{"formula": "B2CV6", "sg": "R-3, No. 148", "xc": "r2SCAN-L", "atomic volume [A^3/atom]": 11.2}
{"formula": "AlMo4S8", "sg": "I-4m2, No. 119", "case": "(001) slab, 4.8 Å thick film", "xc": "DFT (PBEsol)", "magnetic moment [μB/atom]": 0.00}
{"formula": "chalcopyrite copper gallium telluride", "case": "(110) slab, 4.2 Å thick film", "xc": "DFT (PBEsol)", "ionization energy [eV]": 5.03}
{"formula": "In2NiPd9", "sg": "P4/mmm, No. 123", "case": "Ag-on-Pd substitution (Ag_Pd) (site 3 of 4), on 1 of 18 sublattice sites", "xc": "DFT (PBEsol)", "remark": "doubtful", "spin polarisation of the electronic states near the Fermi level [%]": -15.30, "net spin magnetisation per cell [μB]": 1.809, "maximum site-projected spin moment [μB]": 0.465}
{"formula": "MgCa2S3", "sg": "Immm, No. 71", "xc": "WC", "transverse sound velocity vt of the polycrystalline aggregate [km s⁻¹]": 4.070, "θD from the mean sound velocity [K]": 486.7}
{"formula": "ilmenite-type LN", "sg": "R-3, No. 148", "case": "Pd-on-Li substitution (Pd_Li), on 1 of 8 sublattice sites", "xc": "hybrid DFT (HSE06)", "calculated E_gap (HOMO-LUMO) [eV]": 1.912, "net spin magnetisation per cell [μB]": 1, "maximum site-projected spin moment [μB]": 0.854}
{"formula": "InGaSe2", "sg": "Pmma", "case": "Cd substituting for In, 1 in 8", "xc": "DD-r2SCANH", "calculated largest Eg near the Fermi energy [eV]": 1.025, "calculated E_gap (HOMO-LUMO) [eV]": 0.000}
{"formula": "tetragonal rutile vanadium dioxide", "case": "(110) slab, 9.6 Å thick film", "xc": "r2SCAN+D3(BJ)-ATM", "surface energy per unit area [J m-2]": 0.74}